Simulation summary

[r2SCAN molecular dynamics] pristine (100) facet of MgO, one impact of a neutral 25 eV H atom, incident along the normal, aimed at a point 0.1 Å from the highest Mg atom, on a line that passes 0.10 Å from Mg at the top and 0.09 Å from O 2.1 Å below the top, slab at 0 K (remark: not checked against measurements; the pseudopotentials make the closest collision's repulsion too high; one trajectory, not a mean): reflected H kinetic energy = 21.62 eV, kinetic energy of reflected hydrogen normalised to its impact energy (E/E_0) = 86.5 %, angle of reflection θ_r of H relative to the normal = 26 °, deflection angle of the reflected H from its incoming direction = 154 °